Calculated properties

## Zn<sub>3</sub>SeTe<sub>2</sub> [C222], +0.75% (001) biaxial strain
PBEsol results
strain energy per atom: 0.545 meV per atom
average in-plane stress (tensile positive): 0.687 GPa

## HfSiO4 [Cmmm], +2.4% biaxial strain in the (010) plane, other dimensions held
HSE06 results
remark: doubtful: two programs disagree under PBEsol
strain energy per atom: 27.73 meV per atom

## WS3 [Pm-3m], +1% uniaxial strain along [111], other dimensions held
PET-OMat-S (machine-learned potential) results
strain energy per atom: 0.961 meV per atom
σ<sub>uniaxial</sub> (tensile > 0): 1.214 GPa

## W<sub>4</sub>Nb<sub>5</sub> [I4/mmm], -1.5% (001) biaxial strain
MACE-MPA-0 (machine-learned potential) results
strain energy per atom: 12.01 meV per atom
average in-plane stress (tensile positive): -7.599 GPa

## Hg3Zn2Se5 [Cm], +2% uniaxial strain along [100]
r2SCAN results
strain energy per atom: 2.218 meV per atom
σ<sub>uniaxial</sub> (tensile > 0): 1.357 GPa

## GaCuBeSe<sub>3</sub> [Cc], -1% (001) biaxial strain
MACE-MPA-0 (machine-learned potential) results
strain energy per atom: 1.786 meV per atom
average in-plane stress (tensile positive): -1.391 GPa

## Fe4NiGa2 [R-3m], +0.75% biaxial strain in the (0001) plane
PBEsol results
remark: doubtful
strain energy per atom: 1.721 meV per atom

## InGa2 [I4/mmm], +1% biaxial strain in the (001) plane
BEEF-vdW results
remark: doubtful: the k-mesh, or the interpolation on it, may be too coarse
strain energy per atom: 0.946 meV per atom
average in-plane stress (tensile positive): 0.467 GPa

## PbTe [P6<sub>3</sub>/mmc], under uniaxial strain of +2% in the [0001] direction
LDA results
strain energy per atom: 2.183 meV per atom
σ<sub>uniaxial</sub> (tensile > 0): 1.043 GPa

## Al<sub>3</sub>Ni [Pmmm], +0.8% (001) biaxial strain
PET-OMAD-S (machine-learned potential) results
strain energy per atom: 0.931 meV per atom
average in-plane stress (tensile positive): 1.352 GPa

## ordered Hf<sub>0.5</sub>Zr<sub>0.5</sub>SiC<sub>2</sub> [P3m1], +3% (0001) biaxial strain
PET-OMAD-S (machine-learned potential) results
strain energy per atom: 22.11 meV per atom
average in-plane stress (tensile positive): 8.544 GPa

## ZrCu<sub>2</sub>Cs<sub>2</sub>Te<sub>4</sub> [C222], -0.75% (001) biaxial strain
PBEsol results
strain energy per atom: 0.808 meV per atom
average in-plane stress (tensile positive): -0.402 GPa

## Zn<sub>2</sub>Hg<sub>3</sub>Mg<sub>2</sub>Te<sub>7</sub> [R3m], -1.5% (10-10) biaxial strain
PBEsol results
strain energy per atom: 3.098 meV per atom
average in-plane stress (tensile positive): -1.006 GPa

## Ti3Au5 [P4/mmm], +2.25% shear strain between [001] and [100]
PBEsol results
strain energy per atom: 1.911 meV per atom
shear component of the stress tensor: 1.634 GPa

## CdP<sub>2</sub> [Pna2<sub>1</sub>], +2% (100) biaxial strain
PET-MAD-S 1.6 (machine-learned potential) results
strain energy per atom: 5.145 meV per atom
average in-plane stress (tensile positive): 1.738 GPa

## In<sub>5</sub>N<sub>2</sub>Sb<sub>3</sub> [Imm2], under uniaxial strain of -1.6% in the [010] direction
PET-OMAD-S (machine-learned potential) results
strain energy per atom: 1.290 meV per atom
σ<sub>uniaxial</sub> (tensile > 0): -1.091 GPa

## Fe4CoPd2Ni [I4/mmm], +2.4% biaxial strain in the (001) plane, other dimensions held
PBEsol results
strain energy per atom: 17.82 meV per atom
average in-plane stress (tensile positive): 9.399 GPa

## ordered Hf<sub>0.5</sub>Ti<sub>1.5</sub>CN [Pmmm], +0.5% (001) biaxial strain
GFN1-xTB (tight binding) results
strain energy per atom: 0.825 meV per atom
average in-plane stress (tensile positive): 2.010 GPa

## ordered Sr<sub>0.75</sub>Ca<sub>0.25</sub>Se [Pm-3m], under +1.12% shear between [110] and [001]
r2SCAN results
strain energy per atom: 0.262 meV per atom
shear component of the stress tensor: 0.269 GPa

## Pb<sub>4</sub>SnSe<sub>5</sub> [R-3m], under uniaxial strain of +1.2% in the [1-100] direction
r2SCAN results
strain energy per atom: 0.748 meV per atom
σ<sub>uniaxial</sub> (tensile > 0): 0.710 GPa

## Pb2Sn2S3Te [Pmm2], -3.6% uniaxial strain along [100]
BEEF-vdW results
strain energy per atom: 6.084 meV per atom
σ<sub>uniaxial</sub> (tensile > 0): -1.786 GPa

## Mo<sub>2</sub>WS<sub>6</sub>, freestanding sheet, ε<sub>biax</sub> = +3% in plane
Stillinger-Weber (force field) results
strain energy per atom: 20.14 meV per atom
mean normal membrane stress (tension positive): 3.578 N/m

## ordered CoGa<sub>0.8</sub>Al<sub>0.2</sub> [P4/mmm], under uniaxial strain of +1.5% in the [110] direction
PBEsol results
strain energy per atom: 2.136 meV per atom
σ<sub>uniaxial</sub> (tensile > 0): 3.702 GPa

## Rb<sub>2</sub>SBr<sub>4</sub> [I4/mmm], under +3% shear between [100] and [001]
r2SCAN results
strain energy per atom: 0.721 meV per atom
shear component of the stress tensor: 0.203 GPa